DFT results

According to HSE06, InGaF4 (C2/c) has a computed bandgap energy of 3.8 eV.